La2Pt3Ga6 (space group P-62m)
functional: DFT-r2SCAN
C11: 145 GPa
C12: 92.0 GPa
C13: 79.4 GPa
C33: 129 GPa
C44: 25.9 GPa

KAsSe2 (space group Cc)
functional: r2SCAN+rVV10
C11: 26.9 GPa
C12: 10.0 GPa
C13: 7.3 GPa
C22: 22.1 GPa
C23: 4.9 GPa
C33: 46.4 GPa

Y5PtSb2 (space group Pnma)
functional: r2SCAN+rVV10
C44: 55.5 GPa
C55: 31.2 GPa
C66: 46.4 GPa

NiCr2S4 (space group C2/m)
functional: DFT-r2SCAN
C46: 1.9 GPa

BaNi3(P2O7)2 (space group P21/c)
functional: r2SCAN+U
C44: 51.9 GPa
C55: 59.8 GPa
C66: 56.8 GPa
C15: -5.0 GPa
C25: 11.7 GPa
C35: 4.0 GPa

Sc2Pd2Zn (space group Immm)
functional: DFT-r2SCAN
C11: 177 GPa
C12: 99.5 GPa
C13: 81.7 GPa
C22: 209 GPa
C23: 63.5 GPa
C33: 164 GPa

MgFeGa4O8 (space group Cm)
functional: r2SCAN+U
C44: 27.9 GPa
C55: 31.4 GPa
C66: 89.6 GPa
C15: -21.4 GPa
C25: 20.2 GPa
C35: 1.2 GPa

Ca2PdScO6 (space group P2_1/c)
functional: DFT-r2SCAN
C11: 238 GPa
C12: 130 GPa
C13: 105 GPa
C22: 263 GPa
C23: 104 GPa
C33: 277 GPa

RbAuO2 (space group Cmcm)
functional: DFT-r2SCAN
C11: 20.0 GPa
C12: 23.5 GPa
C13: 15.6 GPa
C22: 70.2 GPa
C23: 31.8 GPa
C33: 176 GPa

TlTa3O6(SeO3)2 (space group P-3m1)
functional: DFT-r2SCAN
C11: 212 GPa
C12: 78.4 GPa
C13: 27.9 GPa
C33: 48.2 GPa
C44: 7.4 GPa
C14: 3.4 GPa

ScMn6Sn6 (space group P6/mmm)
functional: DFT-r2SCAN
C11: 122 GPa
C12: 21.3 GPa
C13: 34.9 GPa
C33: 168 GPa
C44: 45.8 GPa

C2H7NO3S (space group P2_1/c)
functional: r2SCAN+rVV10
C44: 10.6 GPa
C55: 15.9 GPa
C66: 12.1 GPa
C15: -3.5 GPa
C25: 4.0 GPa
C35: 2.6 GPa